First-principles data

- CaBe₂N₂ (I4/mcm, #140): r²SCANh calculated min. direct gap 2.42 eV, crystal density 2.69 g/cm³, ΔE vs. competing phases 29 meV/atom
- KPtAsS₂ (P2₁, #4): r²SCAN electron density-of-states effective mass 2.52 m_e, DOS effective mass md* for holes 3.30 m_e, ⟨mh*⟩ (r²SCAN) 1.65 m_e, minimum CB to CB+1 separation ΔE_min around the CBM 0.34 eV, effective electron mass mn* in the direction of lowest mass 0.59 m_e, maximum directional electron effective mass 2.30 m_e
- K₂TiSi₃O₉ (P6₃/m, #176): HSE calculated min. direct gap 5.20 eV, crystal density 2.95 g/cm³, ΔE vs. competing phases -21 meV/atom
- Co₄Ga₃Ge (R-3m, #166): r²SCAN (remark: the magnetic order is undecided) magnetic moment per atom 0.00 μB per atom
- TiMoBC (Cmcm, #63): r²SCAN magnetic moment per atom 0.00 μB per atom
- NdZnPO (P4/nmm): r²SCAN (remark: 4f levels left out) calculated Eg 1.21 eV
- BaTa₂O₆ (Pmma, #51): r²SCAN (remark: without LO-TO splitting) highest Γ-point phonon frequency 879 cm⁻¹
- SrBeBiH (P6₃mc, #186): r²SCAN formation energy from the elements -0.51 eV atom⁻¹